one Hf atom on free-standing pristine monolayer 1H-MoSe2 was studied in r2SCAN+rVV10 (remark: not checked against measurements; the top is a crossing of two electronic states; a lower path may be missing; a trap on the path costs more to leave; the highest hop lies on one face, not in the crossing; assumes that the spin changes freely), where its through-sheet diffusion barrier from where the atom lands equals 0.31 eV.